First-principles data

NEt3 adsorbed on Si(100)-(2×1), with one Cl on each dimer atom, molecularly adsorbed at 0.85 per nm²
functional: r²SCAN+rVV10
shortest nonbonded distance from adsorbate N to surface Cl: 3.22 Å